When AlRhF6 (space group R-3) is calculated with DFT-LDA, the S-wave velocity of the polycrystalline material is 3.204 km s⁻¹ and the ΘD (elastic) is 480.6 K.